According to r2SCAN+rVV10, an O atom (in C4H13N2OZr; bonded to H and Zr; accepting an H bond from O) of the adsorbed product of the step O-Zr(NMe2)3* + H2O → O-Zr(NMe2)2(OH)* + HNMe2 (earlier: Zr(NMe2)4 binds at O-H and loses NMe2 as HNMe2) on (101)-oriented α-cristobalite SiO2 with a single-silanol surface concentration of 4.9 × 10¹⁴ cm⁻² (adsorbed at a surface density of 0.61 × 10¹⁴ per cm²) (remark: the product may have lower forms) has an O–H bond length of 0.96 angstrom, an O–Zr bond length of 2.07 angstrom, a H···acceptor distance of the hydrogen bond accepted from O of 1.83 angstrom and a Δz above the uppermost heavy atom of the adsorbate-free surface of 1.5 angstrom.